Simulation summary

| Formula | Symmetry | Case | Method | Remark | Result |
|---|---|---|---|---|---|
| InGaAsSb | Cm | (010) surface, 6.5 Å film | DFT (LDA) | - | computed band-gap energy 0.25 eV |
| SrY<sub>2</sub>Ag<sub>2</sub>Al<sub>7</sub> | #166 | Ga-on-Al substitution (7-fold site), substituted fraction x = 1/28 | DFT-PBEsol | - | density of electronic states g(E) within roughly 0.4 eV on either side of the Fermi level 0.403 states/eV per atom |
| Cr<sub>2</sub>TaNbC<sub>4</sub> | #166 | (11-20)-oriented surface, film thickness 7.7 Å | HISS | - | density of electronic states g(E) within roughly 0.2 eV on either side of the Fermi level 0.241 states/eV per atom; electron spin polarization in an energy window around E<sub>F</sub> 38.92 %; highest spin moment of any atom 2.823 Bohr magnetons |
| PdAu<sub>4</sub>Ag<sub>3</sub> | #139 | (100)-oriented surface, film thickness 8.1 Å | DFT-HSE06 | - | computed band-gap energy 0.00 eV |
| InGa<sub>2</sub>As<sub>3</sub> | #1 | Sn-on-In substitution, substituted fraction x = 1/6 | DFT-r2SCAN | doubtful | ΔE<sub>sub</sub> 1.04 eV |
| Sr<sub>2</sub>PAt | #166 | S-on-P substitution, substituted fraction x = 1/7 | DFT-r2SCAN | doubtful | ΔE<sub>sub</sub> -1.05 eV |
| MgNiZn<sub>11</sub> | #2 | neutral Zn-site vacancy (next to 2 Mg, 1 Ni and 9 Zn), 26-atom supercell, referenced to the pure elements | DFT-r2SCAN | - | ΔE<sub>f</sub> 0.41 eV |
| RbCuZnS<sub>2</sub> | #67 | - | PET-MAD-S 1.6 (machine-learned potential) | - | B<sub>0</sub> 26 GPa |
| Ba<sub>6</sub>O<sub>5</sub>F | #12 | (010)-oriented surface, film thickness 17.4 Å | r2SCAN+D3(BJ) | - | density of electronic states g(E) within roughly 0.2 eV on either side of the Fermi level 0.279 states/eV per atom |
| Ti<sub>8</sub>MnCu<sub>3</sub> | #123 | Ni-on-Cu substitution (site 1 of 2), substituted fraction x = 1/12 | DFT-r2SCAN | - | density of electronic states g(E) within roughly 0.4 eV on either side of the Fermi level 0.946 states/eV per atom |
| Hägg carbide (Fe<sub>5</sub>C<sub>2</sub>) | - | (001)-oriented surface, film thickness 9.7 Å | DFT-HSE06 | doubtful: it includes the strain energy of another functional's geometry | surface formation energy 1.82 J/m^2 |
| ZrNiCuAl | #187 | - | DFT (LDA) | - | density of electronic states g(E) within roughly 0.2 eV on either side of the Fermi level 0.638 states/eV per atom |